Simulation summary

We ran r²SCAN on Sc<sub>2</sub>O<sub>2</sub>Se (space group P-3m1, trigonal) and found that its formation energy is -3.22 eV/atom. When cubic AlV<sub>2</sub>O<sub>4</sub> is calculated with GGA-PBE, the density is 4.51 g/cm³, the energy above competing phases is 40 meV/atom, the cohesive energy is 6.22 eV/atom and the states at Fermi level is 0.41 per eV per atom. When Na<sub>2</sub>CuP (space group P6<sub>3</sub>/mmc, hexagonal) is calculated with HSE, the computed band gap is 0.53 eV. When La<sub>2</sub>WO<sub>6</sub> (space group I-42m, tetragonal) is calculated with HSE, the net magnetic moment is 0.00 μB/atom. When Ba<sub>2</sub>BiO<sub>3</sub>I (space group P2<sub>1</sub>, monoclinic) is calculated with r2SCAN+rVV10, the formation energy is -2.30 eV/atom. When Ti2FeH2 (space group I4/mmm) is calculated with GGA-PBE, the net magnetic moment is 0.00 μB/atom. When BaMn<sub>2</sub>Bi<sub>2</sub> (space group Pnma, orthorhombic) is calculated with r2SCAN+rVV10, the volume is 30.2 Å³/atom. When Lu3AuO4 (space group Cmcm) is calculated with r²SCAN, the density is 10.11 g/cm³, the energy above competing phases is 124 meV/atom and the cohesive energy is 6.69 eV/atom.